First-principles data

We ran PBE on NbTiN2 in Imma and found that its electronic density of states near the Fermi level (within about 0.4 eV) is 0.462 states/eV per atom.